Computed values

Crystal & Space group & System & Method & Remark & m$_e$* [m₀] & experimental value \\
\hline
rhombohedral KNbO3 & R3m & +1% uniaxial strain along [11-20], other dimensions held & RPBE & - & 0.92 & - \\
Al3PAsSb & Cm & - & PBE+D4 & - & 0.33 & - \\
MgCdZn$_4$O$_6$ & #156 & - & PBE & - & 0.15 & - \\
cristobalite-type BPO4 & I-4 & -0.5% uniaxial strain along [110] & r2SCAN & - & 0.56 & - \\
LiCaP & #189 & - & PBEsol & - & 0.35 & - \\
indium monosulfide (InS) & #58 & (100)-plane biaxial strain: +3.6%, cell clamped out of plane & PBE & - & 0.75 & unstrained InS (orthorhombic, Pnnm): electron mass = 0.4 m_e \\
K$_3$NbO$_8$ & #121 & - & PBEsol & - & 2.14 & - \\
LaLuO3 & P3m1 & - & PBE & doubtful & 1.21 & - \\